Simulation summary

With GGA-PBEsol, we obtain for Ca2Al3SnGe4 [Cm] (remark: doubtful: the cell and its end members may not have kept one structure) a formation energy referenced to the P3̄m1 phases of CaAl₂Ge₂ and CaSn₂Ge₂ of 36.90 meV atom⁻¹.